Crystal & Space group & Case & expt. & Method & Result \\
\hline
wurtzite HgSe & P6$_{3}$mc & - & HgSe (α, F-43m): formation enthalpy = -57.011 kJ/mol (298 K) & PBEsol & formation energy -0.20 eV per atom \\
PbNb$_{2}$O$_{6}$ (lead niobium oxide) & C2/m & under biaxial strain of +1.5% in the (001) plane & - & r2SCAN & lowest optical phonon at the zone centre (negative if imaginary) 48.01 cm⁻¹ \\